DFT results

Calculations on the (110) surface of RuIr2Co in P4/mmm (5.7 Å film) with DFT-r2SCAN (remark: doubtful) yield a density of states within about 0.2 eV of the Fermi level of 1.035 states/eV per atom, a spin polarisation near the Fermi level of -8.28 % and a largest spin moment on one atom of 2.061 μB.
Calculations on Mn2AlSi in I4/mmm with HISS yield a density of states within about 0.2 eV of the Fermi level of 0.310 states/eV per atom, a spin polarisation near the Fermi level of -48.35 % and a largest spin moment on one atom of 3.449 μB.